Calculated properties

Task: estimate the HSE06 result for triclinic HAsOBr<sub>2</sub> [P-1].
Answer: computed minimum direct band gap 4.62 eV

Task: estimate the r2SCAN+rVV10 result for OsReAsS3 [P21].
Answer: net spin moment 0.00 μB per atom

Task: estimate the HSE06 result for BaCuScSe3 [Cmcm].
Answer: computed minimum direct band gap 1.75 eV

Q: What does r²SCAN give for CoFeF7 [P-1]?
A: The largest local moment is 3.07 μ_B and the J<sub>s</sub> is 0.00 T.

Task: estimate the r²SCAN result for cubic lithium platinum arsenide Li<sub>2</sub>PtAs [F-43m].
Answer: average volume per atom 13.7 Å^3/atom

Q: What does r²SCAN give for NaBa2Fe3O7 [R3]?
A: The average volume per atom is 16.2 Å^3/atom.

Q: What does DD-RSH-CAM with spin-orbit coupling give for monoclinic ZnS<sub>2</sub>O<sub>7</sub> [P2<sub>1</sub>]?
A: The computed energy by which the lowest direct gap exceeds the band gap with the DD-RSH-CAM functional is 0.00 eV.

Task: estimate the r²SCAN result for triclinic Fe<sub>4</sub>As<sub>3</sub>P<sub>2</sub>S<sub>3</sub> [P1].
Answer: average volume per atom 14.1 Å^3/atom

Q: What does PBEsol+DMFT at 600 K, paramagnetic give for monoclinic calcium manganese chloride CaMn<sub>2</sub>Cl<sub>6</sub> [C2/m] (double counting: following, kelvin: 600)?
A: The max. long-lived local moment m<sub>z</sub> (DMFT, PM phase) is 4.9 μ_B and the maximum instantaneous local moment along a single axis (DMFT) is 4.87 μ_B.

Q: What does PBEsol+DMFT at 600 K with a fixed double counting give for ThCo3Zn2 [P6/mmm] (double counting: fixed, kelvin: 600)?
A: The share of the density of states projected onto magnetic ions at the poorer gap edge in dynamical mean-field theory (0 if there is no gap or a wide band sets it) is 0.0 %.

Q: What does r²SCAN give for monoclinic KSCN [Cm]?
A: The density is 1.63 g/cm3, the energy above the lowest-energy combination of other phases is 66 meV/atom and the E<sub>coh</sub> is 4.55 eV per atom.
Experiment gives KSCN (Pbcm) a density of 1.88 g/cm³ (298 K).

Q: What does the learned potential PET-OMATPES, at its own relaxed structure and not DFT's give for NiZr2S3 [P63/mmc]?
A: The volume V after geometry optimisation with a machine-learned force field is 19.04 Å^3/atom, the formation energy from a machine learning potential at its own optimized geometries is -1.393 eV per atom and the MLIP energy above competing phases (MLIP-relaxed structures) is 154 meV/atom.

Task: estimate the r²SCAN result for tetragonal ReIr intermetallic [P4/mmm].
Answer: average volume per atom 14.3 Å^3/atom

Q: What does PBE give for cubic KCeHg<sub>4</sub> intermetallic [F-43m]?
A: The computed energy gap is 0.00 eV.

Q: What does PBE give for Rb2NpO4 [I4/mmm]?
A: The largest local moment is 0.92 μ_B, the J<sub>s</sub> is 0.00 T and the energy of the lowest non-ferromagnetic order relative to the ferromagnetic state is -6 meV per magnetic atom.

Q: What does r²SCAN give for orthorhombic lanthanum cobalt hydride LaCo<sub>5</sub>H<sub>4</sub> [Cmmm]?
A: The density is 7.33 g/cm3, the energy above the lowest-energy combination of other phases is 217 meV/atom, the E<sub>coh</sub> is 3.80 eV per atom and the DOS(E<sub>F</sub>) is 0.32 per eV per atom.